First-principles data

1. Y3GeC (Cmcm), (100) surface, 5.5 Å film: r²SCAN+SOC electronic DOS in a window of about ±0.4 eV centered on the Fermi energy 0.636 states/eV per atom
2. ordered Sn3SbTe0.5Se1.5 (P-1), P substituting for Se (site 2 of 2), 1 in 9: r²SCAN (remark: doubtful: the cells may differ in a second way, such as a distortion that only some of them made, so their differences needn't come from the stated change) electronic DOS in a window of about ±0.4 eV centered on the Fermi energy 0.374 states/eV per atom
3. NbMo4SSe9, neutral Nb-on-Mo antisite (next to 6 Se) in a sheet, 30-atom cell: GFN1-xTB (tight binding) electronic DOS in a window of about ±0.4 eV centered on the Fermi energy 0.734 states/eV per atom
4. Ca5Ir3O12 (P-62m), H substituting for O (5-fold site), 1 in 24: GGA-PBEsol (remark: doubtful: the average over energy may be far from the value at the Fermi level itself, and can even change the other way) electronic DOS in a window of about ±0.4 eV centered on the Fermi energy 0.483 states/eV per atom
5. Au3In4 (I-43d), neutral In vacancy, 28-atom cell: r²SCAN (remark: doubtful) electronic DOS in a window of about ±0.4 eV centered on the Fermi energy 0.309 states/eV per atom
6. Sc3Te4 (Cmmm), neutral Te-on-Sc antisite (site 2 of 2), 28-atom cell: r²SCAN+SOC electronic DOS in a window of about ±0.4 eV centered on the Fermi energy 0.243 states/eV per atom
7. Ag3SnSe4 (I-42m), Cd substituting for Ag (site 2 of 2), 1 in 12: HSE electronic DOS in a window of about ±0.4 eV centered on the Fermi energy 0.440 states/eV per atom
8. MgFeBi2O6 (R3), Li substituting for Mg, 1 in 4: r²SCAN (remark: doubtful) electronic DOS in a window of about ±0.4 eV centered on the Fermi energy 0.208 states/eV per atom, degree of spin polarisation around E_F 15.12 %, total magnetization of the cell 13.6 μB, highest spin moment of any atom 3.024 μB
9. TaWS2Te2 (P-6m2), Sb substituting for Te, 1 in 8: r²SCAN+SOC electronic DOS in a window of about ±0.4 eV centered on the Fermi energy 0.482 states/eV per atom
10. Sc6PtS2 (P-62m): HSE electronic DOS in a window of about ±0.4 eV centered on the Fermi energy 0.709 states/eV per atom, C11 33.14 GPa, C12 177.2 GPa, C13 63.88 GPa, C33 124.4 GPa, C44 65.34 GPa
11. Mg2Ni3As (R-3m), Cu substituting for Ni, 1 in 12: r²SCAN+rVV10 electronic DOS in a window of about ±0.4 eV centered on the Fermi energy 0.471 states/eV per atom
12. YGaAl2 (P4/mmm), Tl substituting for Al, 1 in 16: DFT-LDA electronic DOS in a window of about ±0.4 eV centered on the Fermi energy 0.359 states/eV per atom
13. CrMnIrSi (F-43m), As substituting for Si, 1 in 8: GGA-PBEsol (remark: doubtful) electronic DOS in a window of about ±0.4 eV centered on the Fermi energy 0.408 states/eV per atom, degree of spin polarisation around E_F 71.14 %, total magnetization of the cell 17 μB, highest spin moment of any atom 2.822 μB
14. AuCu4Si (C2/m): GGA-PBEsol electronic DOS in a window of about ±0.4 eV centered on the Fermi energy 0.340 states/eV per atom
15. TiCoAs (Pnma), Zr substituting for Ti, 1 in 8: r²SCAN electronic DOS in a window of about ±0.4 eV centered on the Fermi energy 0.505 states/eV per atom
16. rock-salt InP (Fm-3m), W substituting for In, 1 in 16: HSE electronic DOS in a window of about ±0.4 eV centered on the Fermi energy 0.264 states/eV per atom
17. Ca2Pd2Ag (C2/m), Cu substituting for Ag, 1 in 6: r²SCAN electronic DOS in a window of about ±0.4 eV centered on the Fermi energy 0.329 states/eV per atom
18. Hf5ZrC3N3 (P3m1), Ti substituting for Hf (site 3 of 5), 1 in 15: HSE12s electronic DOS in a window of about ±0.4 eV centered on the Fermi energy 0.187 states/eV per atom
19. HfIrRh2 (P4/mmm), neutral Hf vacancy defect, 32-atom cell: HSE electronic DOS in a window of about ±0.4 eV centered on the Fermi energy 0.638 states/eV per atom
20. NiCu7Zn4 (P-1), neutral Cu vacancy defect (next to 6 Cu and 6 Zn), 24-atom cell: AM05 electronic DOS in a window of about ±0.4 eV centered on the Fermi energy 0.341 states/eV per atom
21. MnZnSnSe4 (Imma): r²SCAN electronic DOS in a window of about ±0.4 eV centered on the Fermi energy 0.209 states/eV per atom, degree of spin polarisation around E_F 45.36 %, highest spin moment of any atom 4.418 μB
22. NiCu2Al (I4/mmm): r²SCAN electronic DOS in a window of about ±0.4 eV centered on the Fermi energy 0.419 states/eV per atom
23. TiCoNi2Si2 (P2_1/m): r²SCAN-L electronic DOS in a window of about ±0.4 eV centered on the Fermi energy 0.675 states/eV per atom
24. ZrIrPdAl (F-43m), Ta substituting for Zr, 1 in 8: GGA-PBEsol electronic DOS in a window of about ±0.4 eV centered on the Fermi energy 0.589 states/eV per atom